DFT results

Crystal & Symmetry & Functional & min. optical phonon freq. at Γ (imag. as negative) [cm^-1] \\
\hline
TiAg & Pmma & r²SCAN & 90.21 \\